Crystal & Space group & Functional & Fermi-level density of states normalized to its average on the fuller side & Average electronic DOS on the fuller side of E$_F$ [per eV per atom] \\
\hline
AlOs$_3$Lu$_2$ & P6$_3$/mmc & r²SCAN & 1.30 & 0.71 \\